Computed values

chalcopyrite ZnSiN2
functional: PBEsol
compression modulus: 212 GPa

BaAgGe (P-6m2)
functional: PBEsol
remark: doubtful: two programs disagree under PBEsol
ρ(300 K): 79 μΩ-cm

Ca2AgInTe4 (I-42m)
functional: PET-MAD-S 1.6+D3(BJ) (machine-learned potential)
frequency of the lowest Γ-point optical mode (negative values denote imaginary frequencies): 25.30 cm^-1
average lattice thermal conductivity at 300 K: 0.429 W/m·K
κ_lat ⊥ c at 300 K: 0.493 W/m·K
c-axis phonon thermal conductivity κph at T = 300 K: 0.303 W/m·K
mean phonon thermal conductivity κph at 300 K, excluding phonon-isotope scattering: 0.430 W/m·K

Y3Hg2Ga (P4/mmm)
functional: r2SCAN+D3(BJ)
average volume per atom: 24 Å³/atom

GeHfO4 (Cmmm)
functional: MS2
CBM effective mass: 0.34 mₑ

LiNbIrIn (F-43m)
functional: RPA@r2SCAN
ΔHf: -0.5 eV/atom

SrAu2GeS2Se2 (C2), on the lattice of SrAg2GeS2Se2
functional: LDA
N(E) within ~0.2 eV of EF: 0.033 states/eV per atom

Ir4NbV3 (I4/mmm)
functional: optPBE-vdW
average volume per atom: 15 Å³/atom

SrMg2N2 (P-3m1), +1% biaxial strain in the (0001) plane
functional: r2SCAN
calculated band gap Eg: 2.3 eV

Al4AsS3 (I4/mmm), +2.4% uniaxial strain along [001]
functional: r2SCAN
N(E) within ~0.2 eV of EF: 0.312 states/eV per atom
elastic strain energy: 3.217 meV/atom
uniaxial stress σ (positive in tension): 2.344 GPa

Rb3KH4 (Pm-3m)
functional: HSE06
CBM effective mass: 0.51 mₑ

CaCdO2 (P4/mmm)
functional: r2SCAN
average volume per atom: 13 Å³/atom